Task: estimate the HSE06 result for BaCa₃CdTe₅ in Cm (cell parameters taken from BaSrCa₃Te₅).
Answer: calculated smallest direct gap 2.210 eV

Task: estimate the r²SCAN+D3(BJ) result for KGeO₆I in P312 (under uniaxial strain of +2.4% in the [1-100] direction, other dimensions fixed).
Answer: energy relative to the unstrained cell 5.289 meV/atom and uniaxial stress, positive in tension 4.814 GPa

Q: What does r2SCAN give for Mg2As2S4BrCl in Cm?
A: The volume is 22.3 Å³ per atom.

Q: What does HSE06 give for AlSb in F-43m (+1.5% shear strain between [110] and [001])?
A: The calculated smallest direct gap is 2.192 eV, the energy relative to the unstrained cell is 0.853 meV/atom and the shear stress is 0.621 GPa.
As measured, unstrained AlSb (zincblende, F-43m) has a smallest direct gap of 2.22 eV (298 K, electroreflectance).

Task: estimate the mBEEF result for LaInSe₃ in Pnma.
Answer: hole mass (harmonic mean over directions) 0.483 m_e

Task: estimate the HSE06 result for ScAlN₂ in R-3m (pressurized to 4 GPa).
Answer: calculated smallest direct gap 3.821 eV

Task: estimate the PBEsol result for Hf₃ZrC₄ in P-6m2.
Answer: volume 12.3 Å³ per atom

Task: estimate the OFR2 result for Ti₂VMoN₄ in P-6m2.
Answer: volume 9.4 Å³ per atom

Q: What does PBEsol give for SiGe in P3m1 (at 4.5 GPa)?
A: The volume is 20.2 Å³ per atom.

Q: What does HSE06 give for FrBiBr6 in R-3?
A: The volume is 40.7 Å³ per atom.

Task: estimate the optPBE-vdW result for Ir₃CuAl₄ in P4/mmm.
Answer: density of states within about 0.2 eV of the Fermi level 0.233 states/eV per atom

Q: What does HSE06 give for Rb₄HCl₃ in Cmmm (pressurized to 6 GPa)?
A: The calculated smallest direct gap is 5.405 eV.

Q: What does PET-OMAD-S (machine-learned potential) give for La₆Cu₃Ni in Amm2 (under uniaxial strain of +1% in the [010] direction, other dimensions fixed)?
A: The energy relative to the unstrained cell is 0.555 meV/atom and the uniaxial stress, positive in tension is 0.688 GPa.

Task: estimate the MACE-MPA-0 (machine-learned potential) result for YScCu6 in P4/mmm.
Answer: energy of formation -0.12 eV per atom

Q: What does PBEsol give for CsRbLi2Zn2O4 in C222 (+2% uniaxial strain along [001])?
A: The volume is 14.5 Å³ per atom.

Q: What does HSE06 give for K5NaO2Po in P4/mmm?
A: The calculated smallest direct gap is 1.670 eV.

Q: What does HSE06 give for RbLiWO₄ in I-4 (ε_[001] = -3.6%, uniaxial)?
A: The calculated smallest direct gap is 6.486 eV.

Task: estimate the HSE06 result for CdAl4Sb4Se in R3m.
Answer: calculated smallest direct gap 1.516 eV and hole mass (harmonic mean over directions) 0.230 m_e

Q: What does PBEsol give for In₄GaSb₅ in I-4?
A: The bulk modulus is 44 GPa.

Task: estimate the optB88-vdW result for RbLi₂BN₂ in I4/mmm.
Answer: volume 12.7 Å³ per atom

Q: What does r²SCAN+D4 give for SrZn2Cl5F in Cm?
A: The volume is 26.7 Å³ per atom.

Task: estimate the DD-RSH-CAM result for MgSiS₃ in R-3.
Answer: calculated band gap 2.87 eV

Q: What does PBEsol give for Sn8S3Se4Te in R3m?
A: The energy of formation is -0.43 eV per atom.

Task: estimate the HSE06 result for Co₄GaAlSn₂ in Pmmm (remark: doubtful).
Answer: volume 13.5 Å³ per atom